Calculated properties

- NiO10Te2V2 (P-1): PBE+U magnetic moment 0.13 μB/atom
- WMoB4 (P-3m1): PBEsol mean density of states in a window of roughly ±0.4 eV centred on E_F 0.285 states/eV per atom